AlN, layered hexagonal, buckling suppressed by constraint, Fe dopant on 4.17% of cation sites, fully relaxed, single Al<sub>46</sub>Fe<sub>2</sub>N<sub>48</sub> SQS | r2SCAN+rVV10 | effective coordination number of Al: 4.7 | mean bond length of Al: 1.946 Å | effective coordination number of Fe: 4.8 | mean bond length of Fe: 2.012 Å | effective coordination number of N: 4.7 | mean bond length of N: 1.948 Å